## YSc2Al3N6 (P2/m)
PW91 results
remark: doubtful: it includes the strain energy of another functional's geometry
E_mix (ref. YSc5N6 and YAl5N6, both P2/m): 143 meV atom⁻¹